Simulation summary

Calculations on LiFeF$_6$ [R$\bar{3}$] with PBEsol yield a net moment of 0.38 μB per atom.
With PBEsol, we obtain for V$_2$FeCo [P4/mmm] (with the lattice vectors of Ti$_2$FeCo) a net moment of 0.65 μB per atom.
Calculations on Fe3PtPdNi7 [Fmmm] with r2SCAN yield a net moment of 1.30 μB per atom.
With PBEsol, we obtain for TaMnIr$_2$ [Pmmm] (under 2 GPa pressure) (remark: not the ground state) a net moment of 0.00 μB per atom.
With SCAN, we obtain for spinel nickel germanate a net moment of 0.57 μB per atom.
With MN15-L, we obtain for ZrTa$_2$Fe$_3$ [P4/mmm] (+2.4% (001) biaxial strain, out-of-plane dimension fixed) a net moment of 0.53 μB per atom.
Calculations on CrPt$_2$Al [P4/mmm] (with the lattice vectors of CrPt$_2$Ga) with PBEsol yield a net moment of 0.00 μB per atom.
Calculations on Ce$_2$Se$_2$BrCl [P$\bar{4}$m2] with LDA yield a net moment of 0.32 μB per atom.
Calculations on orthorhombic NbWRu2Co2 [Imm2, No. 44] with TM yield a net moment of 0.50 μB per atom.
With WC, we obtain for UAl2 [Fd-3m] (+1.6% uniaxial strain along [001]) a net moment of 0.78 μB per atom.
With mBEEF, we obtain for MnRh$_2$Al$_4$ [R$\bar{3}$m] a net moment of 0.47 μB per atom.
Calculations on MnFe$_{11}$Ag$_4$Pd$_2$Ni$_2$ [I4mm] with r2SCAN yield a net moment of 1.95 μB per atom.